Computed values

Calculations on an O atom (bonded to 1 In and 2 Ga; 2.98 Å from the defect) at an O vacancy holding one H (charge +1; as H on metal; the missing O was bonded to 1 Ga and 2 Zn; nearest metals Ga at 1.8 Å, Zn at 2.1 Å, Zn at 2.8 Å, In at 3.1 Å and Ga at 3.7 Å) in a-InGaZnO4 (low density, 4.75 g/cc) with HSE06 on r2SCAN geometries (remark: such values missed their lab check; a learned potential made the glass) yield a C_Q(¹⁷O) of 4.25 MHz.